Simulation summary

Compound & Symmetry & Functional & Result \\
\hline
Sr₃Al₂ZrO₉ & P3̄m1 & r²SCAN & bulk resistivity times mean free path along the axis where the product is largest 48.9 ×10⁻¹⁶ Ω m²; transport spin polarization -99 % \\
BiInS₂ & R3̄m & r2SCAN+rVV10 & bulk resistivity times mean free path along the axis where the product is largest 970 ×10⁻¹⁶ Ω m² \\
PrNi₃ & R3̄m & r²SCAN & average net Bader charge per Pr atom 1.32 e; average net Bader charge per Ni atom -0.44 e \\
Cu₈Sn & I4/mmm & r²SCAN & Cu-3d N(EF) per eV per Cu atom 0.094; Sn-5s N(EF) per eV per Sn atom 0.089; Sn-5p N(EF) per eV per Sn atom 0.47 \\